Simulation summary

crystal; space group; method; remark; calculated band-gap energy [eV]
H4CoO2Br2; C2/m; HSE06; doubtful: the cells may differ in a second way, such as a distortion that only some of them made, so their differences needn't come from the stated change; 4.02